Simulation summary

According to r2SCAN+rVV10, Ba2InAsS5 (Cmc21) has a gap slope with pressure of 8.6 meV/GPa, a calculated gap slope with log volume of -0.42 eV, a calculated least direct gap slope with log volume of -0.73 eV and a hydrostatic bulk modulus of 49.1 GPa.
According to r2SCAN, Mg2Pd5GaSi2 (P4/mbm) has an interband ε2 (0.5 eV) of 100, an interband ε2 (0.75 eV) of 60, an interband ε2 (1 eV) of 37, an interband ε2 (1.25 eV) of 26, an interband ε2 (1.5 eV) of 16 and an interband ε2 (2 eV) of 14.
At the r2SCAN level, ScZrS (P4/nmm) shows a plasma frequency of 3.60 eV, a rms Fermi velocity of 3.53 ×10⁵ m/s, a resistivity times mean free path of 14.9 ×10⁻¹⁶ Ω m², a lowest plasma frequency of 3.52 eV, a highest plasma frequency of 3.64 eV and a resistivity times mean free path along best axis of 14.3 ×10⁻¹⁶ Ω m².
At the r2SCAN level, Fr2YAgF6 (Fm-3m) shows a distance to the next valence band of 0.00 eV.
At the r2SCAN level, Ce2Ac3UN6 (C2/m) shows a nearest neighbours (U–N) of 2.30 Å, a nearest neighbours (Ce–N) of 2.54 Å and a nearest neighbours (Ac–N) of 2.71 Å.
At the r2SCAN+U+rVV10 level, ordered TiI0.5Br1.5 (Pmn21) shows an electrons per atom (filled shells, Ti 3d) of 2.7, a band centre from the valence band top (filled shells, Ti 3d) of -1.13 eV, an electrons per atom (filled shells, I 5p) of 5.4, a band centre from the valence band top (filled shells, I 5p) of -2.94 eV, an electrons per atom (filled shells, Br 4p) of 5.5 and a band centre from the valence band top (filled shells, Br 4p) of -3.79 eV.
At the r2SCAN level, La2Pt4AgSn3 (P-4m2) shows an electrons per atom (filled shells, La 5d) of 2.0, a band centre from the Fermi level (filled shells, La 5d) of -2.47 eV, an electrons per atom (filled shells, La 4f) of 0.2, a band centre from the Fermi level (filled shells, La 4f) of -1.84 eV, an electrons per atom (filled shells, Pt 5d) of 9.1 and a band centre from the Fermi level (filled shells, Pt 5d) of -3.30 eV.
At the r2SCAN shifted to the HSE06 gap level, PtSi3P2 (P1) shows a refractive index at long wavelengths of 3.88, an electronic permittivity of 15.1, a refractive index at 589 nm of 5.06, a birefringence at long wavelengths of 0.197, a birefringence at 589 nm of 0.805 and an onset of direct absorption at 1 per μm of 1.75 eV.
According to r2SCAN+rVV10, GaPCl (R-3m) has a nearest neighbours (Ga–Cl) of 2.12 Å and a nearest neighbours (P–P) of 2.20 Å.
At the r2SCAN level, PbO2 (I41/amd) shows a r2SCAN gap without the coupling of 0.17 eV. As measured, PbO2 (β, P42/mnm) has an optical gap of 1.7 eV.
According to r2SCAN, YCoGa (P-62m) has a largest spin moment within a sphere of 1.30 μB and a best other order less best altermagnet of -3.9 meV per magnetic atom.
According to r2SCAN, Eu2BN2Br (R-3m) has a mean electron effective mass of 0.54 m_e.
At the r2SCAN+rVV10 shifted to the HSE06 gap level, MgGe2Te3 (Immm) shows a refractive index at long wavelengths of 5.59, an electronic permittivity of 31.2, a refractive index at 589 nm of 5.05, a birefringence at long wavelengths of 1.579, a birefringence at 589 nm of 3.918 and an onset of direct absorption at 1 per μm of 0.99 eV.
According to r2SCAN, Zr5Pb3S (P63/mcm) has a resistivity times mean free path along worst axis of 42.9 ×10⁻¹⁶ Ω m².
According to r2SCAN, La2Pt8As (Amm2) has a quadrupole coupling size (As) of 44.9 MHz and a highest NQR line (As) of 22.5 MHz.
At the r2SCAN level, Ta2Co3Rh3 (Pmmm) shows a colour CIELAB (L*) of 83, a colour CIELAB (a*) of -1, a colour CIELAB (b*) of 0.00 and a colour CIELAB (C*) of 1.
At the r2SCAN level, HfZr3C2 (P-3m1) shows an elastic constant (C11) of 290 GPa, an elastic constant (C12) of 51.5 GPa, an elastic constant (C13) of 52.4 GPa, an elastic constant (C33) of 231 GPa, an elastic constant (C44) of 19.0 GPa and an elastic constant (C14) of 16.2 GPa.
According to r2SCAN, NiRhGa2 (P4/mmm) has a states at the Fermi level per eV per atom of its element (Ni 3d) of 0.68, a states at the Fermi level per eV per atom of its element (Rh 4d) of 0.62, a states at the Fermi level per eV per atom of its element (Ga 4s) of 0.044 and a states at the Fermi level per eV per atom of its element (Ga 4p) of 0.22.
According to r2SCAN, MgHf5Ru6 (Immm) has a unscreened plasma energy of free electrons of 4.85 eV, a least unscreened plasma energy over polarisations of 4.62 eV, a lowest plasmon of 13.05 eV, a sunlight absorbed by an opaque piece of 48 %, a daylight through a 10 nm film of 24 % and a width of hyperbolic range of 0.00 eV.
According to r2SCAN+U+rVV10, MgMnInCl5 (C2/c) has an electron mass (at 6° from [101]) of 0.87 m_e, an electron mass (at 10° from [10−1]) of 2.1 m_e and an electron mass (along b) of 4.7 m_e.
According to r2SCAN, MgPd2Au (Fm-3m) has a volume of 16.0 Å³/atom.
According to r2SCAN+rVV10, InGa2AlSe6 (C2/c) has a formation energy of -0.70 eV/atom.
According to HSE06, Cu3BrF4 (C2/c) has a calculated least direct gap of 0.29 eV.
According to r2SCAN+SOC, Ba2CaWN4 (Pmmn) has a valence spin splitting of 0.00 meV, a valence spin splitting coefficient α of 0.00 eV Å, a conduction spin splitting of 0.00 meV and a conduction spin splitting coefficient α of 0.00 eV Å.